Computed values

La$_{2}$Ni$_{2}$SbAs (10$\bar{1}$1) (P$\bar{6}$m2), outermost layer half a plane of La, subsurface Ni | DFT-r2SCAN | workfunction: 2.75 eV
Sc$_{3}$Cu$_{4}$Ge$_{4}$ (001) (Immm), outermost layer half a plane of Sc, subsurface 2 Cu | DFT-r2SCAN | workfunction: 3.52 eV
Ti$_{6}$SiN$_{4}$ (010) (Cmcm), outermost layer 2 Ti, subsurface Si | DFT-r2SCAN | workfunction: 4.01 eV
Zr$_{3}$Te$_{4}$ (40$\bar{1}$) (C2/m), outermost layer Te, subsurface Zr | r2SCAN+rVV10 | workfunction: 4.38 eV
SrNb8O14 (Pbam), (100) surface, ending in 3 O (out of 4 O) over O (out of 4 O), 4 Nb, SrO6, 4 Nb, 4 O and 4 O | DFT-r2SCAN | workfunction: 5.20 eV
Ag$_{3}$FeF$_{8}$ (110) (P1), outermost layer Ag, subsurface F | DFT-r2SCAN | workfunction: 6.92 eV
CaLaPdAu (011) (Amm2), outermost layer half a plane of Ca, subsurface La | DFT-r2SCAN | workfunction: 2.76 eV
ScPd (111) (Pm$\bar{3}$m), outermost layer Pd, subsurface Sc | DFT-r2SCAN | workfunction: 3.94 eV